Simulation summary

Formula & Space group & Case & Theory & Result \\
\hline
ScCoC2 & Amm2 & - & r²SCAN & bulk modulus 193 GPa \\
Sc4Ni6SiGe & P-3m1 & +0.8% uniaxial strain along [11-20] & r²SCAN & lattice constant a 4.987 Å; lattice constant c 7.730 Å; density 6.281 g/cm³; mean distance to the nearest neighbour 2.523 Å; shortest distance from Ge to its first shell of neighbours 2.453 Å; longest distance from Ge to its first shell of neighbours 2.458 Å \\
HgSb$_2$SeSCl$_2$ & Cm & - & r2SCANh & calculated smallest direct gap 1.405 eV; median energy of the optical transitions 4.154 eV \\
Sr$_2$ZnH$_6$ & I4/mmm & - & r²SCAN & volume 12 Å³ per atom \\